Calculated properties

With RPA@r2SCAN, we obtain for orthorhombic VTiN (Cmmm) a ΔE_mix vs. P42/mnm Ti2N and P42/mnm V2N of -6.553 meV per atom.